formula & symmetry & functional & result & observed \\
\hline
LaCuPb3 & Pm-3m & r2SCAN & volume 28.8 Å³/atom & - \\
Na$_3$NbSbO$_2$(PO$_4$)$_3$ & No. 9 & r2SCAN & formation energy -2.35 eV/atom & - \\
RbKCoH5 & Imma & r2SCAN & volume 15.2 Å³/atom & - \\
KBiTi$_2$O$_6$ (potassium bismuth titanium oxide) & No. 146 & HSE06 & calculated band gap 4.11 eV & K0.5Bi0.5TiO3 (alloy, P4mm): optical gap = 3.01 eV (ceramic, direct, UV-visible) \\
KP$_4$O$_6$Cl & No. 191 & rev-vdW-DF2 & density 2.67 g/cm³; energy above competing phases 89 meV/atom & - \\
KBaAlF6 & P3m1 & r2SCAN & density 4.32 g/cm³; energy above competing phases -12 meV/atom; cohesive energy 5.18 eV/atom & - \\
ScZr$_2$Ru$_2$Cu intermetallic & No. 164 & PBE & net magnetic moment 0.00 μB/atom & - \\
Cs2AgGaF6 & Fm-3m & r2SCAN+rVV10 & formation energy -2.75 eV/atom & - \\